Compound & System & Functional & Remark & Calculated bandgap energy [eV] \\
\hline
tin monosulfide & 2D slab, uniaxially strained by +3.2% along a shortest lattice vector, transverse dimensions unchanged & DFT-LDA & doubtful: the k-points may have missed a band edge, or a crossing of bands & 1.23 \\